{"formula": "CoIr₃ intermetallic", "sg": "#221", "xc": "PBEsol", "mean atomic volume [Å³ per atom]": 13.1}
{"formula": "tungsten diarsenide (WAs₂)", "sg": "#12", "case": "Y substituting for W (YW), 1 in 12", "xc": "PBEsol", "ΔE_sub [eV]": -1.31}